| formula | symmetry | method | result |
|---|---|---|---|
| AgHg2InTe4 | I-42m | PET-OMat-S+D3(BJ) (machine-learned potential) | second-order elastic constant C44 19.46 GPa; Poisson's ratio (Hill) 0.355; longitudinal sound velocity vl (polycrystalline) 2.925 km s⁻¹; polycrystalline shear wave velocity 1.385 km s⁻¹; ΘD (elastic) 142.8 K |
| YAuAgAl | F-43m | PBEsol | second-order elastic constant C44 11.86 GPa; orientationally averaged unscreened plasma frequency 5.122 eV; ρ0λ averaged over transport directions 14.04 10⁻¹⁶ Ω m²; Poisson's ratio (Hill) 0.440; longitudinal sound velocity vl (polycrystalline) 3.666 km s⁻¹; polycrystalline shear wave velocity 1.203 km s⁻¹ |